Simulation summary

formula; space group; case; theory; remark; result
monoclinic C2 N2 Ti3 V1; Cm; -; HISS; -; DOS near EF (about ±0.2 eV) 0.271 states/eV per atom
Ta3C2; R-3c; (0001) surface, 9.9 Å film; PBEsol; -; DOS near EF (about ±0.2 eV) 0.605 states/eV per atom
tetragonal Al1 Ir4(1 1 0) surface; I4/m; 8.5 Å film; LDA; -; DOS near EF (about ±0.2 eV) 0.748 states/eV per atom
tetragonal Ca1 Ir2 Zr1(1 1 0) surface; P4/mmm; 11.4 Å film; PBEsol; -; DOS near EF (about ±0.2 eV) 0.839 states/eV per atom
hexagonal Ga1 Mg2; P6̄2m; -; PBEsol+D3(BJ); -; DOS near EF (about ±0.2 eV) 0.371 states/eV per atom
tetragonal Ag1 Ca2(1 0 0) surface; I4/mmm; 3.7 Å film; HSE06; doubtful; DOS near EF (about ±0.2 eV) 0.493 states/eV per atom
Sc3HfCu2; P4mm; (110) surface, 4.5 Å film; HSE06; -; "DOS near EF (about ±0.2 eV) 0.498 states/eV per atom; spin polarization near EF 23.41 %; maximum spin magnetic moment on a single atom 0.134 μB"
rhombohedral Ag5 Al3(112̄0) surface; R3m; 5.8 Å film; PBEsol; -; DOS near EF (about ±0.2 eV) 0.293 states/eV per atom